B3LYP-D4/C-PCM with no outer waters predicts that aqueous-phase [Ce(HO2)(H2O)6]2+ (distorted square antiprismatic, doublet, ligand bound by 1 O and 1 OH, protonated at coordinated O; ligand, in any protonation state: peroxide) has a Ce–O(ligand) bond length of 2.296 Å, a bond length from Ce to the ligand's OH of 2.549 Å, a minimum Ce–O(H2O) bond distance of 2.583 Å and a maximum Ce–O(water) bond length of 2.616 Å.
B3LYP-D4/C-PCM with no outer waters predicts that aqueous-phase [Ce(H3SiO4)(H2O)7]2+ (dodecahedral, doublet, ligand bound by 1 O, protonated at O ×3; ligand, in any protonation state: silicate) has a Ce–O(ligand) bond length of 2.302 Å, a minimum Ce–O(H2O) bond distance of 2.582 Å and a maximum Ce–O(water) bond length of 2.639 Å.